a-InGaZnO₄ (cooling rate 3 K/ps), O atom (neighbours Ga at 1.85 Å (which has 5 O), Zn at 2.07 Å (5 O), In at 2.12 Å (6 O); H at 2.16 Å; 2.16 Å from the defect) at interstitial H (charge 0; as H on metal; nearest metals Zn at 1.8 Å, Ga at 2.2 Å, Zn at 2.4 Å, Zn at 2.6 Å and Ga at 2.7 Å) by DFT-r2SCAN (remark: a learned potential made the glass; this form is never the stable one in HSE06) -> isotropic ¹⁷O hyperfine constant a_iso -36.8 MHz, smallest-magnitude principal value of the ¹⁷O hyperfine tensor -9.9 MHz, intermediate-magnitude principal value of the ¹⁷O hyperfine tensor -10.6 MHz, largest-magnitude ¹⁷O A-tensor principal component -89.8 MHz
amorphous In-Ga-Zn oxide (In:Ga:Zn = 4:1:1), O atom (neighbours Zn at 1.94 Å (which has 4 O), Zn at 2.00 Å (4 O), Zn at 2.16 Å (5 O), In at 2.18 Å (6 O); H at 2.21 Å; 2.21 Å from the defect) with the most spin in its sphere at interstitial H (charge 0; as H on metal; nearest metals Zn at 1.7 Å, In at 2.7 Å, In at 2.7 Å, In at 2.8 Å and In at 3.0 Å) by DFT-r2SCAN (remark: a learned potential made the glass; this form is never the stable one in HSE06) -> isotropic ¹⁷O hyperfine constant a_iso -51.0 MHz, smallest-magnitude principal value of the ¹⁷O hyperfine tensor -7.0 MHz, intermediate-magnitude principal value of the ¹⁷O hyperfine tensor -7.0 MHz, largest-magnitude ¹⁷O A-tensor principal component -139 MHz
amorphous phase of In-Ga-Zn-O with 1:1:2 cation stoichiometry, O atom (neighbours Ga at 1.85 Å (which has 4 O), Zn at 1.89 Å (4 O), In at 2.10 Å (4 O); 3.13 Å from the defect) at an O vacancy (charge +1; the missing O was bonded to 1 In, 1 Ga and 1 Zn; nearest metals Ga at 1.6 Å, In at 2.0 Å, Zn at 2.4 Å, Zn at 3.2 Å and Zn at 3.3 Å) by LAK on r²SCAN geometries (remark: not checked against measurements; a learned potential made the glass; this form is never the stable one in HSE06) -> isotropic ¹⁷O hyperfine constant a_iso -43.3 MHz, smallest-magnitude principal value of the ¹⁷O hyperfine tensor -34.1 MHz, intermediate-magnitude principal value of the ¹⁷O hyperfine tensor -34.3 MHz, largest-magnitude ¹⁷O A-tensor principal component -61.6 MHz
amorphous In-Ga-Zn oxide (In:Ga:Zn = 1:3:6), O atom (neighbours Ga at 1.85 Å (which has 4 O), Zn at 2.02 Å (4 O), In at 2.23 Å (5 O); 2.41 Å from the defect) at an O vacancy (charge +1; the missing O was bonded to 1 In, 2 Ga and 1 Zn; nearest metals Ga at 1.7 Å, Zn at 1.9 Å, In at 2.5 Å, Ga at 2.7 Å and Ga at 3.0 Å) by LAK on r²SCAN geometries (remark: not checked against measurements; a learned potential made the glass; it may ionize in a larger cell; this form is never the stable one in HSE06) -> isotropic ¹⁷O hyperfine constant a_iso -51.1 MHz, smallest-magnitude principal value of the ¹⁷O hyperfine tensor -46.8 MHz, intermediate-magnitude principal value of the ¹⁷O hyperfine tensor -47.2 MHz, largest-magnitude ¹⁷O A-tensor principal component -59.4 MHz
amorphous phase of In-Ga-Zn-O with 1:3:2 cation stoichiometry, O atom (neighbours Zn at 1.83 Å (which has 3 O), Ga at 1.85 Å (4 O), In at 2.30 Å (5 O); 2.68 Å from the defect) at an O vacancy (charge +1; the missing O was bonded to 2 In and 2 Zn; nearest metals In at 1.9 Å, In at 2.3 Å, Zn at 2.3 Å, Zn at 2.4 Å and Zn at 3.4 Å) by HSE06 on r²SCAN geometries (remark: not checked against measurements; a learned potential made the glass; this form is never the stable one in HSE06) -> isotropic ¹⁷O hyperfine constant a_iso -127 MHz, smallest-magnitude principal value of the ¹⁷O hyperfine tensor -120 MHz, intermediate-magnitude principal value of the ¹⁷O hyperfine tensor -121 MHz, largest-magnitude ¹⁷O A-tensor principal component -141 MHz
Ga₂O₃ (amorphous), O atom (neighbours Ga at 1.85 Å (which has 4 O), Ga at 1.86 Å (4 O), Ga at 1.99 Å (4 O); 3.24 Å from the defect) at an O vacancy holding two H (charge +1; as one H on metal and a hydroxyl; the missing O was bonded to 3 Ga; nearest metals Ga at 1.9 Å, Ga at 1.9 Å, Ga at 2.5 Å, Ga at 3.3 Å and Ga at 3.5 Å) by LAK on r²SCAN geometries (remark: not checked against measurements; a learned potential made the glass; this form is never the stable one in HSE06) -> isotropic ¹⁷O hyperfine constant a_iso -149 MHz, smallest-magnitude principal value of the ¹⁷O hyperfine tensor -137 MHz, intermediate-magnitude principal value of the ¹⁷O hyperfine tensor -137 MHz, largest-magnitude ¹⁷O A-tensor principal component -172 MHz
a-Ga-Zn-O (cation ratio Ga:Zn = 5:1), O atom (neighbours Ga at 1.86 Å (which has 3 O), Ga at 1.87 Å (4 O), Zn at 2.05 Å (4 O); 2.74 Å from the defect) at an O vacancy (charge +1; the missing O was bonded to 3 Ga; nearest metals Ga at 1.5 Å, Ga at 1.9 Å, Ga at 2.2 Å, Ga at 3.2 Å and Ga at 3.6 Å) by LAK on r²SCAN geometries (remark: not checked against measurements; a learned potential made the glass; this form is never the stable one in HSE06) -> isotropic ¹⁷O hyperfine constant a_iso -70.0 MHz, smallest-magnitude principal value of the ¹⁷O hyperfine tensor -54.0 MHz, intermediate-magnitude principal value of the ¹⁷O hyperfine tensor -55.0 MHz, largest-magnitude ¹⁷O A-tensor principal component -102 MHz
a-Ga-Zn-O (cation ratio Ga:Zn = 1:1), O atom (neighbours Zn at 1.94 Å (which has 3 O), Ga at 1.95 Å (5 O), Zn at 2.01 Å (4 O), Zn at 2.14 Å (3 O); 1.97 Å from the defect) at an O vacancy holding one H (charge 0; as H on metal; the missing O was bonded to 1 Ga and 3 Zn; nearest metals Zn at 1.7 Å, Zn at 2.0 Å, Ga at 2.2 Å, Zn at 2.3 Å and Ga at 3.3 Å) by HSE06 on r²SCAN geometries (remark: not checked against measurements; a learned potential made the glass; this form is never the stable one in HSE06) -> isotropic ¹⁷O hyperfine constant a_iso -81.0 MHz, smallest-magnitude principal value of the ¹⁷O hyperfine tensor -67.0 MHz, intermediate-magnitude principal value of the ¹⁷O hyperfine tensor -67.0 MHz, largest-magnitude ¹⁷O A-tensor principal component -109 MHz
amorphous phase of In-Ga-Zn-O with 2:3:1 cation stoichiometry, O atom (neighbours Ga at 1.85 Å (which has 5 O), Zn at 2.01 Å (5 O), In at 2.20 Å (5 O), In at 2.26 Å (6 O); 2.84 Å from the defect) at an O vacancy (charge +1; the missing O was bonded to 2 In and 2 Ga; nearest metals Ga at 1.9 Å, In at 2.0 Å, In at 2.6 Å, Ga at 2.7 Å and Zn at 3.0 Å) by DFT-r2SCAN (remark: not checked against measurements; a learned potential made the glass; this form is never the stable one in HSE06) -> isotropic ¹⁷O hyperfine constant a_iso -43.0 MHz, smallest-magnitude principal value of the ¹⁷O hyperfine tensor -32.1 MHz, intermediate-magnitude principal value of the ¹⁷O hyperfine tensor -32.2 MHz, largest-magnitude ¹⁷O A-tensor principal component -64.8 MHz
a-Ga-Zn-O (cation ratio Ga:Zn = 2:1), O atom (neighbours Ga at 1.88 Å (which has 4 O), Ga at 1.89 Å (3 O), Ga at 1.92 Å (4 O); 3.13 Å from the defect) at an O vacancy (charge +1; the missing O was bonded to 3 Ga; nearest metals Ga at 1.8 Å, Ga at 1.8 Å, Ga at 2.6 Å, Ga at 3.5 Å and Ga at 3.5 Å) by HSE06 on r²SCAN geometries (remark: not checked against measurements; a learned potential made the glass; this form is never the stable one in HSE06) -> isotropic ¹⁷O hyperfine constant a_iso -57.1 MHz, smallest-magnitude principal value of the ¹⁷O hyperfine tensor -45.2 MHz, intermediate-magnitude principal value of the ¹⁷O hyperfine tensor -45.8 MHz, largest-magnitude ¹⁷O A-tensor principal component -80.3 MHz
amorphous In-Ga-Zn oxide (In:Ga:Zn = 4:2:3), O atom (neighbours In at 2.12 Å (which has 6 O), In at 2.14 Å (6 O), In at 2.18 Å (6 O); 2.84 Å from the defect) at an O vacancy (charge +1; the missing O was bonded to 2 In and 1 Ga; nearest metals Ga at 1.7 Å, In at 2.0 Å, In at 2.1 Å, In at 3.1 Å and Ga at 3.2 Å) by DFT-r2SCAN (remark: not checked against measurements; a learned potential made the glass; this form is never the stable one in HSE06) -> isotropic ¹⁷O hyperfine constant a_iso -44.8 MHz, smallest-magnitude principal value of the ¹⁷O hyperfine tensor -36.1 MHz, intermediate-magnitude principal value of the ¹⁷O hyperfine tensor -36.5 MHz, largest-magnitude ¹⁷O A-tensor principal component -61.9 MHz
a-In-Zn-O (cation ratio In:Zn = 5:1), O atom (neighbours Zn at 1.88 Å (which has 4 O), Zn at 1.90 Å (4 O), In at 2.04 Å (3 O); 3.71 Å from the defect) at an O vacancy (charge +1; the missing O was bonded to 1 In and 2 Zn; nearest metals In at 1.7 Å, Zn at 2.1 Å, Zn at 2.7 Å, In at 3.6 Å and In at 3.6 Å) by HSE06 on r²SCAN geometries (remark: not checked against measurements; a learned potential made the glass; this form is never the stable one in HSE06) -> isotropic ¹⁷O hyperfine constant a_iso -25.1 MHz, smallest-magnitude principal value of the ¹⁷O hyperfine tensor -14.4 MHz, intermediate-magnitude principal value of the ¹⁷O hyperfine tensor -14.9 MHz, largest-magnitude ¹⁷O A-tensor principal component -46.1 MHz